Compound & Case & Method & Remark & Result \\
\hline
Br-exchanged β-Si3N4(0001) (initially 6.0 NH2 and 6.0 NH per nm², 4.0 NH2 per nm² replaced by Br) & reaction NH2(surface) + HBr(g) → Br(surface) + NH3(g), 1.50 nm² surface cell & r2SCAN+rVV10 & not checked against measurements & mean reaction energy (from zero up to this coverage) -0.36 eV; mean reaction energy (from 2.0 per nm² up to this coverage) -0.28 eV \\
c-elemental silicon & Pt_Si-Ga_Si associate, overall spin moment 0 μB when the defect charge is +1, 1 μB when it is 0 & r²SCAN & - & mass-weighted displacement ΔQ between the charge states (+1/0) 2.24 amu^½ Å; largest displacement of an atom between the charge states (+1/0) 0.12 Å \\